r2SCAN+U predicts that YMnO$_{5}$B (P$\bar{1}$) has a net spin moment of 0.00 Bohr magnetons per atom.

r2SCAN+rVV10 predicts that Mn$_{3}$P$_{2}$ (Cmcm) has a formation energy from the elements of -0.48 eV atom⁻¹.

AFQMC on cohesion (against r2SCAN) gives rock salt CdS an AFQMC correction to the cohesive energy of 0.05 eV atom⁻¹.

r²SCAN gives PtNiZnMgS$_{4}$ (P4$_{2}$nm) a density of 5.04 g/cc, a ΔE vs. competing phases of 102 meV per atom and a cohesion energy of 3.99 eV atom⁻¹.